Simulation summary

Crystal & Case & Functional & Remark & Result \\
\hline
Al(iPr-amd)(CH3) adsorbed on Al-terminated Ni2Al3(10-11) & iPr-amd: N,N'-diisopropylacetamidinate & rev-vdW-DF2 & - & longest intra-adsorbate C-N bond length 1.57 Å \\
Si vacancy defect near the (001) Si/HfO2 interface & 0.3 Å into the Si from interface 2, the lower (001) face of Si against HfO2, at a site bonded to 2 O + 2 Si & HISS & one site in one model; includes a wider rearrangement of the stack; the same calculation in HSE06 missed its lab check & Et − Ev (+2/0), Si 0.30 eV \\